Computed values

Ag2CuAl (space group P4/mmm) (at 16 GPa) was studied in PBEsol (remark: without LO-TO splitting), where its highest Γ-point phonon frequency equals 315 cm^-1.
SnTi2S6 (space group #164) was studied in PBE+D3(BJ) (remark: without LO-TO splitting), where its highest Γ-point phonon frequency equals 382 cm^-1.